Calculated properties

Within r2SCAN+rVV10, W(110)/β-gallia-type Al2O3(100) is found to have an interfacial spacing d of 2.43 Å.

the ScFeGe(20-21) surface [No. 189] was studied in DFT (r2SCAN), where its surface energy per unit area equals 1.6 J/m^2.

Within r2SCAN with HSE06 band edges, Mn in contact with a-ZrO2 (remark: a learned potential made the glass; doubtful) is found to have a φBp of 3.71 eV.

Within r2SCAN+rVV10 with HSE06 band edges, a film of tetragonal TiSb2(101) on orthorhombic CaSnO3(100) (remark: this method failed a lab check: a barrier's change between two metals on one substrate) is found to have a φBn of 0.312 eV and a φBp of 3.90 eV.